compound; space group; case; method; remark; result
polar orthorhombic hafnium dioxide; Pca2₁, no. 29; Mg_Hf-Mg_Hf associate, charge -1, spin 1/2, about C1 symmetry, nucleus: O with 1 O at 1.33 Å, 2 Mg at 2.25 to 2.30 Å and 1 Hf at 2.50 Å, 1.33 Å from the atom with the most spin; r2SCAN on HSE06 geometries; "this charge is never the stable one; the electron may be partly the host's own; in a test radical the isotropic part was over 25% off the all-electron value"; "isotropic ¹⁷O hyperfine coupling a -49.5 MHz; axial ¹⁷O hyperfine coupling b (A∥ = a + 2b) -70.0 MHz"
Al₃Ni₂; P-3m1, no. 164; N at a vacancy of Ni near Ni on Al's site, one Al(2d) atom replaced; DFT (r2SCAN); another form has nearly the same energy; distance from the N defect atom to the nearest Ni site of the perfect lattice 1.30 Å
the reaction SiH2Cl2* → SiH2Cl* + Cl* on Co/Si-terminated CoSi(100) precovered with 1.9 (EtCp) per nm²; -; 1.56 nm² cell; optB88-vdW//rev-vdW-DF2; "the same calculation in rev-vdW-DF2 missed its lab check on clean surfaces' barriers; it may split as it lands; the barrier may be too high, as the path starts above the reactants' lowest state"; activation barrier from the adsorbed reactant 0.68 eV
Nb (niobium metal); Im-3m, no. 229; zinc replacing niobium at the pure screw (1/2)⟨111⟩ dislocation, 1/2⟨111⟩ dislocation, line along ⟨111⟩, one defect every 8.5 Å along the dislocation; DFT-PBEsol; -; "distance from Zn to its nearest atom (at the core) 2.72 Å; Löwdin charge of Zn (at the core) 1.06 e; distance of its best site from the core's centre 3.2 Å; excess Voronoi volume of its best site in the clean core 0.8 %"